tetragonal PbTiO3 (P4mm) | DFT-r2SCAN | calculated widest band gap in the vicinity of the Fermi level: 2.149 eV | calculated highest occupied to lowest unoccupied eigenvalue gap: 2.149 eV
CSi2Ge (Pmn2_1) | DFT-HSE06 (remark: doubtful: it includes the strain energy of another functional's geometry) | enthalpy of formation: 0.26 eV per atom
NiSbO2 (C222_1) | PBEsol+DMFT | largest screened d-shell local moment in the paramagnetic phase: 0.921 μ_B | highest instantaneous on-site magnetic moment of the d electrons: 1.049 μ_B
Zr5Ga4 (P63/mcm), Pb substituting for Ga (8-fold site), 1 in 16 | r2SCAN+SOC | density of states N(E) averaged over approximately E_F ± 0.4 eV: 0.870 states/eV per atom
BaSb (P-62m) | SG4 | calculated highest occupied to lowest unoccupied eigenvalue gap: 0.086 eV
Y8As3PS3 (R-3m), neutral H interstitial, 30-atom cell | MVS | density of states N(E) averaged over approximately E_F ± 0.4 eV: 0.330 states/eV per atom
Ga3Al3P5Sb (P3m1), Si substituting for Al (site 1 of 3), 1 in 9 | GAM | ΔE_sub: 0.93 eV
Nb2WS4Se2 (Cm), sheet, 1 layer | DFT (LDA) | density of states N(E) averaged over approximately E_F ± 0.2 eV: 0.672 states/eV per atom
Zn2NiIr2FeTa2 (P-4m2), In(Zn), 1 in 8 | DFT-r2SCAN (remark: doubtful: it relaxed to a cell whose proportions differ from the given one's by over 8%) | density of states N(E) averaged over approximately E_F ± 0.4 eV: 0.506 states/eV per atom | spin polarization near E_F: 13.61 % | total magnetic moment per cell: 2.39 μ_B | maximum spin magnetic moment on a single atom: 1.914 μ_B
GaAuSe2 (P4_2/m) | DFT (LDA) | hole conductivity effective mass (directional harmonic mean): 1.559 m_e
Mo7TaNb (Fmm2) | DFT-r2SCAN | calculated density: 10.84 g/cm3 | mean NN distance: 2.711 Å | unit-cell parameter a: 3.179 Å | b-axis length: 13.47 Å | cell length c: 13.53 Å | mean interatomic distance between molybdenum and its 8 nearest neighbouring atoms: 2.749 Å
Ba2Co5Ge4 (C2/m) | DFT-PBEsol | unit-cell parameter a: 12.19 Å | b-axis length: 3.979 Å | cell length c: 9.352 Å | calculated density: 7.105 g/cm3 | mean NN distance: 2.452 Å | interaxial angle β in the conventional cell: 117.6 degrees
CuAu-ordered CuInS2 (P-4m2), Cr substituting for In, 1 in 8 | DFT-r2SCAN | unit-cell parameter a: 3.893 Å | cell length c: 5.507 Å | mean distance between the dopant and its 4 nearest neighbours: 2.340 Å | volume change per atom: -1.661 %
MgNiP2O7 (C2), N substituting for O (site 1 of 4), 1 in 21 | WC (remark: doubtful: it includes the strain energy of another functional's geometry) | ΔE_sub: 3.80 eV
GaZnAu2La (I-4m2), (100) surface plane, 8.6 Å film | PET-OMat-S (machine-learned potential) | E_surf: 0.86 J/m²
Nb2CSe2 (P-3m1) | PBEsol+DMFT | largest screened d-shell local moment in the paramagnetic phase: 0.036 μ_B | highest instantaneous on-site magnetic moment of the d electrons: 1.670 μ_B | quasiparticle mass enhancement: 1.054